Computed values

H8Se3Sr8Te in #12 was studied in HSE06, where its ΔH_mix relative to Sr2TeH2 (I4/mmm) and Sr2SeH2 (I4/mmm) equals 6.466 meV per atom.